Calculated properties

the reaction Al(Me-amd)I2* → Al(Me-amd)I* + I* on Al/Ir-terminated IrAl(110), Me-amd: N,N'-dimethylacetamidinate
functional: harmonic transition-state theory on RPBE//rev-vdW-DF2
remark: an adsorbate has partly split; the barrier may be too low, as DFT didn't follow the whole path
log10(k1/s⁻¹), forward step, T = 200 °C: 11.5
log10(k1/s⁻¹), forward step, T = 300 °C: 11.8
log10(k1/s⁻¹), forward step, T = 400 °C: 11.9